1. Mo(NMe2)4 adsorbed on dried amorphous SiO2, with strained, exposed Si and 1.4 free OH per nm², associative (non-dissociative) adsorption at 0.69 nm⁻²: r2SCAN+rVV10 (remark: this method missed its lab check; the program warned about an electronic state; not fully relaxed; one small patch, and a learned potential made the glass; the surface is metastable, as it has a lower form; at best metastable, as a reacted form is lower in r2SCAN+rVV10) adsorbate binding energy Eb (more negative = stronger binding) -2.34 eV